Relaxed structures from a DFT study of a free-standing (011) film of 8 cation layers cut from non-polar orthorhombic (Pbcn) ZrO2; indexed on a 5.0 × 5.6 × 5.2 Å cell, with 2 H2O taken up on each face per 38 Å² cell

They can include metastable forms, forms that only their symmetry keeps from distorting, and reference structures, such as a clean host or a free molecule. Many lattices were held, and may come from another functional. Learned potentials proposed many of the starting structures, and made any amorphous part.

A film (8 H, 36 O and 16 Zr atoms), relaxed in r2SCAN+rVV10:
60
Lattice="5.0287 0 0 0 7.6415 0 0 0 31.9" pbc="T T F"
H 0.085 5.61 6.988
H 0.397 2.993 7.592
O 4.99 5.16 7.824
O 0.598 2.101 7.914
H 2.676 2.727 8.571
H 1.961 7.447 8.599
O 3.14 2.585 9.407
O 1.362 7.38 9.35
Zr 0.019 1.634 9.76
Zr 5.021 5.588 9.771
O 3.968 7.497 9.836
O 0.687 3.696 10.276
O 3.233 5.214 10.675
Zr 2.507 3.424 11.337
Zr 2.568 7.413 11.286
O 1.29 1.431 11.471
O 3.794 1.767 11.649
O 0.868 6.156 11.615
O 1.303 3.661 13.021
O 3.38 6.819 13.031
O 3.829 3.929 13.227
Zr 0.07 1.916 13.29
Zr 0.066 5.624 13.422
O 0.823 0.072 13.875
O 3.319 1.624 14.406
Zr 2.568 3.705 14.873
Zr 2.609 7.428 14.975
O 1.353 5.44 15.06
O 0.824 2.526 15.228
O 3.854 5.691 15.263
O 1.339 0.004 16.633
O 3.338 3.168 16.668
O 3.867 0.255 16.839
Zr 0.094 5.91 16.922
Zr 0.055 1.989 17.025
O 0.804 4.07 17.492
O 3.339 5.623 18.022
Zr 2.581 0.071 18.476
Zr 2.585 3.78 18.604
O 1.315 1.764 18.671
O 3.818 2.034 18.875
O 0.868 6.516 18.865
O 1.283 3.925 20.246
O 3.386 7.182 20.282
O 3.807 4.264 20.424
Zr 5.022 2.271 20.559
Zr 0.057 5.923 20.612
O 0.722 0.48 21.221
O 3.207 1.999 21.625
Zr 2.509 0.108 22.125
Zr 2.538 4.06 22.135
O 1.459 5.838 22.057
O 0.628 3.11 22.489
O 3.881 5.958 22.544
H 0.173 2.96 23.327
H 4.477 5.889 23.298
O 3.109 3.601 23.985
O 2.467 0.53 24.073
H 2.908 2.711 24.31
H 2.59 0.086 24.912

A film (8 H, 36 O and 16 Zr atoms), relaxed in r2SCAN+rVV10:
60
Lattice="5.0287 0 0 0 7.6415 0 0 0 31.8" pbc="T T F"
H 0.516 1.166 6.98
H 4.001 4.807 7.377
O 0.364 1.807 7.676
O 3.925 5.552 7.982
H 2.076 7.085 8.671
H 2.296 4.51 8.931
O 1.379 7.168 9.335
Zr 5.007 1.603 9.596
O 1.609 4.233 9.564
Zr 4.918 5.559 9.743
O 4.186 3.461 9.831
O 3.947 7.556 9.89
O 1.423 1.698 10.985
Zr 2.698 3.499 11.342
O 3.545 5.438 11.299
Zr 2.526 7.475 11.413
O 1.023 6.039 11.6
O 3.794 1.778 11.685
O 1.242 3.594 12.906
O 3.818 7.252 13.075
Zr 0.093 1.876 13.24
Zr 4.927 5.548 13.191
O 1.416 0.348 13.325
O 3.76 3.841 13.332
O 3.801 1.618 14.769
O 1.245 5.55 14.768
Zr 2.432 3.864 14.939
Zr 2.663 7.566 14.913
O 1.197 2.274 15.173
O 3.742 5.786 15.172
O 1.295 7.54 16.49
O 3.573 3.438 16.58
Zr 4.984 1.961 16.776
Zr 0.036 5.88 16.794
O 3.831 0.215 16.876
O 1.072 4.127 17.069
O 3.456 5.613 18.085
Zr 2.482 0.087 18.409
O 1.235 1.769 18.437
Zr 2.557 3.804 18.499
O 3.745 2.087 18.74
O 0.914 6.402 18.744
O 1.186 3.885 20.076
O 3.361 7.247 20.187
Zr 4.932 2.251 20.429
O 3.722 4.243 20.375
Zr 4.983 5.915 20.446
O 0.709 0.47 21.001
O 3.154 1.985 21.544
O 1.367 5.818 21.893
Zr 2.425 0.098 22.021
Zr 2.442 4.05 22.027
O 0.589 3.042 22.38
O 3.794 5.976 22.424
H 0.031 3.024 23.172
H 4.38 5.906 23.184
O 3.119 3.639 23.864
O 2.314 0.489 23.968
H 2.89 2.765 24.213
H 2.449 0.076 24.82
